According to PBE0-D3(BJ)//ωB97X-D3(BJ), the gas-phase dissociation NHiPr → (CH3)2CNH + H (parent molecule: isopropylaminyl radical) (remark: not checked against measurements) has a bond dissociation energy at 0 K of 1.05 eV.

At the LAK on r2SCAN geometries level, an O atom (bonded to 1 Ga and 2 Zn at 1.83 to 1.98 Å) in amorphous In-Ga-Zn oxide (In:Ga:Zn = 1:3:6) (defect-free, quenched sample 4) (remark: such values missed their lab check; a learned potential made the glass) shows a quadrupole coupling C_Q of ¹⁷O of 5.36 MHz.

According to LAK on r2SCAN geometries, an O atom (bonded to 1 In, 1 Ga and 1 Zn; 3.58 Å from the defect) at interstitial H (charge +1; as a hydroxyl; nearest metals In at 2.7 Å, In at 2.8 Å, In at 2.9 Å, In at 3.0 Å and In at 3.1 Å) in amorphous In-Ga-Zn oxide (In:Ga:Zn = 4:1:1) (remark: such values missed their lab check; a learned potential made the glass; includes a lasting rearrangement of the glass) has a quadrupole coupling C_Q of ¹⁷O of 3.97 MHz.

According to r2SCAN+rVV10//rev-vdW-DF2, the Ir(211) surface reaction CF3COCHCOCF3(ad) → CF3C(O)CC(CF3)O(ad) + H(ad) (hfac: hexafluoroacetylacetonate) (remark: the same calculation in rev-vdW-DF2 missed its lab check) has an activation barrier from the adsorbed reactant of 0.81 eV.

At the PBEsol ΔSCF on HSE06 geometries level, an Al atom (bonded to 5 O at 1.82 to 1.97 Å; 1.6 Å from the defect's centre; 0.1 Å into the amorphous ZrO2 from the interface) at an O vacancy (charge +1; spin moment 1 μB; 1.7 Å into the amorphous ZrO2 from the interface) in a stack of amorphous ZrO2/amorphous Al2O3 heterostructure (remark: atoms' shifts narrowly missed their lab check; one small model of the interface; includes a wider rearrangement of the stack; the carrier is trapped on other atoms nearby; the frozen core made Al's shifts 12% off in test molecules) shows an initial-state part of the Al 2p shift (relative to the same atom without the defect) of -0.08 eV and a final-state (screening) part of the Al 2p shift (relative to the same atom without the defect) of -0.03 eV.

According to harmonic transition-state theory on r2SCAN+rVV10//rev-vdW-DF2, the reaction AlH2Cl* → AlH2* + Cl* on Al/Rh-terminated RhAl(110) (remark: the same calculation in rev-vdW-DF2 missed its lab check on barriers) has a log10 of the forward rate constant in s⁻¹ (200 °C) of 4.2, a log10 of the forward rate constant in s⁻¹ (300 °C) of 5.5, a log10 of the forward rate constant in s⁻¹ (400 °C) of 6.5, a log10 of the backward rate constant in s⁻¹ (300 °C, per site at unit coverages) of 11.7 and a log10 of the reaction probability per collision from the gas (300 °C) of 0.0.

According to RPBE//rev-vdW-DF2, H loss from cyclo[CH2CH2CH2CHCH]* to the surface, giving cyclo[CH2CH2CHCHCH]* + H*, on Co/Si-terminated CoSi2(110) has an activation barrier from the adsorbed reactant of 1.04 eV and an energy of the transition state relative to the gas-phase reactant of 0.60 eV.

According to r2SCAN+rVV10, the reaction OH* + PhSH → SPh* + H2O (PhSH = benzenethiol) on methylated amorphous SiO2 as a model for SiOCH, with 2.8 Si–CH3 nm⁻² and 1.4 OH nm⁻² (lateral cell area: 1.45 nm²) (remark: one patch of a glass that a learned potential made; the slab may have a lower form) has a H-O distance at the transition state (a bond that the reaction forms) of 1.10 Å, a Si-S distance at the transition state (a bond that the reaction forms) of 2.47 Å, a S-H distance at the transition state (a bond that the reaction breaks) of 1.79 Å, a Si-O distance at the transition state (a bond that the reaction breaks) of 1.80 Å, a lower bound on the transition state's imaginary frequency of 476 cm-1 and a zero-point correction to the transition-state energy (relative to the separated reactants) of 0.00 eV.

According to PBE0-D3(BJ), the gas-phase reaction BeMe2 → BeMe + Me has a Be-C distance to the leaving ligand in the reactant of 1.680 Å, a total Wiberg-Mayer bond order to the leaving ligand of 0.52, a relaxed force constant of the bond that breaks of 266 N/m, a Bader charge on the leaving ligand in the reactant of -0.85 e and an electronic dissociation energy to unrelaxed fragments of 431 kJ/mol.

At the r2SCAN with a full core hole level, an O atom (neighbours In at 2.14 Å (which has 6 O), In at 2.21 Å (6 O), In at 2.31 Å (6 O), In at 2.31 Å (6 O)) in amorphous In2O3 (defect-free, quenched sample 3, 1 eV broadening, energy scale calibrated to ZnO's measured peak) (remark: such values missed their lab check; a learned potential made the glass) shows an onset of the O K-edge absorption (where the cross-section reaches 0.25 Mb) of 531.26 eV, a centroid of the O K-edge absorption (over 528 to 548 eV) of 538.14 eV, a peak energy of the O K-edge absorption (1st of 3 peaks) of 532.9 eV, a peak energy of the O K-edge absorption (2nd of 3 peaks) of 537.4 eV and a peak energy of the O K-edge absorption (3rd of 3 peaks) of 542.7 eV.

According to transition-state theory on optB88-vdW//r2SCAN+rVV10 (no better than guessing on published processes), the initial uptake of Mo(CO)6 after the inhibitor pyrrole (100 Pa; a layer with a one-molecule gap in each cell wherever it stays) on bare W(110) versus amorphous Si3N4 with 4.3 NH2 and 4.3 NH per nm² (under 10 Pa of precursor) (remark: r2SCAN+rVV10 missed its lab check on sticking probabilities; first steps on ideal surfaces, not a film's selectivity; one patch of a glass that a learned potential made; the limits are for a further step that takes 1 s or no time; the slab has a lower form; this approach missed its lab check on selectivity; uptake on Si3N4 is rough; uptake on W(110) is rough) has a lower limit of log10 of the uptake rate on W(110) over that on Si3N4 (350 °C) of 0.9 and a upper limit of log10 of the uptake rate on W(110) over that on Si3N4 (350 °C) of 3.4.

According to transition-state theory on optB88-vdW//r2SCAN+rVV10, the reaction RuO4 → RuO3* + O* on Mo(110), with half a layer of O in threefold hollows (2×1) (1.12 nm² cell, gas at 10 Pa) (remark: r2SCAN+rVV10 missed its lab check on sticking probabilities; a higher saddle may lie on the way; includes a rearrangement of the surface; other bonds change too; the adsorbed molecule has a nearly broken bond; the product can fall back, so it assumes a further step that takes 1 s) has a log10 of the net rate per site in s⁻¹, ignoring competing reactions (150 °C) of -3.2, a log10 of the net rate per site in s⁻¹, ignoring competing reactions (250 °C) of -2.5, a log10 of the net rate per site in s⁻¹, ignoring competing reactions (350 °C) of -2.1 and a log10 of the net rate per site in s⁻¹, ignoring competing reactions (450 °C) of -1.7.

According to RPBE//rev-vdW-DF2, the reaction Ru(Me-amd)2(CO)2* + O* → Ru(CH3NC(CH3)NCH2)(Me-amd)(CO)2* + OH* on Ru(0001) (Me-amd: N,N'-dimethylacetamidinate) (remark: this method puts whole depositions too far uphill) has a reaction energy (each species adsorbed separately) of -0.36 eV.

At the r2SCAN meta-GGA level, an H atom (of a hydroxyl; nearest O at 0.975 and 2.06 Å; its O has Ga at 1.94 Å (which has 5 O), In at 2.26 Å (7 O)) at interstitial H (charge -1; as a hydroxyl; nearest metals Ga at 2.4 Å, In at 2.6 Å, Zn at 2.7 Å, In at 2.7 Å and In at 2.9 Å) in amorphous In-Ga-Zn-O (In:Ga:Zn = 3:1:2) (remark: such values missed their lab check, which had only other elements; a learned potential made the glass; metals trap two of the electrons, and in HSE06 such forms are almost never as stable as charge +1; includes a lasting rearrangement of the glass) shows a quadrupole coupling C_Q of ²H of 0.264 MHz and a field-gradient asymmetry η of 0.07.

According to r2SCAN+rVV10, orthorhombic antipolar ZrO2 (space group No. 61, Pbca) containing bismuth on 6.25% of its cation sites and charge-balancing oxygen vacancies on 1.56% of its O sites (no applied stress, one SQS realization with cell contents Zr30Bi2O63) (remark: not checked against measurements) has a shortest edge of the pseudocubic cell of 5.046 Å, a middle edge of the pseudocubic cell of 5.118 Å and a longest edge of the pseudocubic cell of 5.287 Å.

According to r2SCAN-D4//ωB97X-D3(BJ), the gas-phase dissociative ionization e⁻ + TeMeCl → TeCl + CH3⁺ + 2 e⁻ (remark: not checked against measurements) has a thermochemical threshold energy at 0 K of 12.19 eV.

According to r2SCAN+rVV10, CoCp(CO)2 adsorbed on hydroxylated bixbyite Y2O3(111), with 3.1 bridging OH per nm² (molecularly adsorbed at 0.52 per nm²) (remark: a bond of the surface opens) has a net Bader charge on the adsorbate of -0.32 e and a vacuum level shift on adsorption of 0.51 eV.

At the r2SCAN+rVV10 level, H-covered Al(100) at a coverage of 0.8 H atoms/nm², starting from the clean surface (lateral cell area of 1.27 nm²) (remark: this method missed its lab check on level shifts) shows a work function of 4.41 eV and a change in work function from the unmodified surface of -0.01 eV.

According to HSE06 on r2SCAN geometries, an O atom (bonded to 2 Ga and 2 Zn; 3.38 Å from the defect) at interstitial H (charge -1; as a hydroxyl; nearest metals Ga at 2.5 Å, In at 2.8 Å, Zn at 3.1 Å, Ga at 3.2 Å and Zn at 5.4 Å) in a-InGaZnO4 at a low density of 5.24 g/cm³ (remark: such values missed their lab check; a learned potential made the glass; it may ionize in a larger cell; metals trap two of the electrons, and in HSE06 such forms are almost never as stable as charge +1; includes a lasting rearrangement of the glass) has a quadrupole coupling C_Q of ¹⁷O of 3.95 MHz.

According to rev-vdW-DF2, OH adlayer on the Co(0001) surface (simulation cell of 0.85 nm² in the surface plane) has a work function (9.4 per nm²) of 3.58 eV and a mean Bader charge per adsorbate (9.4 per nm²) of -0.58 e.

According to PBE0-D3(BJ)/SMD//B3LYP-D4, Si–Cl bond scission by HF2⁻(aq) in the SiH(SiH3)2–Cl cluster representing a halogen-etched Si surface (associative pathway, 3 additional explicit waters, etchant concentration 1 mol/L) (remark: this method missed its lab check; the change with temperature is unreliable; rough, as its top isn't a saddle) has a log10 of the Eyring rate per bond in s⁻¹ (80 °C, 1 mol/L of etchant) of 5.5.

According to B2GP-PLYP-D3(BJ)//ωB97X-D3(BJ), the gas-phase dissociative ionization e⁻ + Al(NEt2) → Al + NEt2⁺ (rearranged) + 2 e⁻ (remark: not checked against measurements) has a thermochemical threshold energy at 0 K of 8.77 eV.

At the r2SCAN+rVV10 level, a C atom (in a molecule with no bond to the surface; bonded to H and 2 C; one of 2 alike) of intact adsorbed pyrrole on a-Al2O3 functionalized with OH at 7.2 groups/nm² (adsorbed at an areal density of 0.90/nm²) (remark: one small patch, and a learned potential made the glass; the surface is metastable, as it has a lower form; a bond of the surface opens) shows a bond length C-H of 1.08 Å, a shortest bond length C-C of 1.38 Å, a longest bond length C-C of 1.42 Å and a height above the adsorbate-free surface's top heavy atom of 0.7 Å.

According to ωB97X-D3(BJ), gaseous La(iPrCp)⁺ (doublet, rearranged, cation of: (isopropylcyclopentadienyl)lanthanum) has a shortest La-C distance of 2.584 Å.